Computed values

According to HSE06, Hᵢ–Zr(La) in hexagonal lanthanum oxide (P3̄m1) (charge +1, spin 1/2, about C1 symmetry, nucleus: La with 7 O at 2.33 to 2.87 Å and 1 H at 2.69 Å, 2.69 Å from the atom with the most spin) (remark: hardly checked against measurements for such a metal; this charge is never the stable one; the isotropic part lacks core polarization) has a principal ¹³⁹La hyperfine value (smallest in size) of 24.9 MHz, a principal ¹³⁹La hyperfine value (middle in size) of 25.5 MHz and a principal ¹³⁹La hyperfine value (largest in size) of 46.1 MHz.